DFT results

Calculations on the gas-phase reaction NbI2 → NbI + I with PBE0-D3(BJ) yield a d(Nb-I) to the leaving ligand in the reactant of 2.644 angstrom, a sum of Wiberg-Mayer bond orders to the leaving ligand of 1.04, an inverse compliance constant of the breaking bond of 162 N/m, a net Bader charge on the leaving group in the reactant of -0.54 e and a vertical electronic dissociation energy (unrelaxed fragments) of 368 kJ mol⁻¹.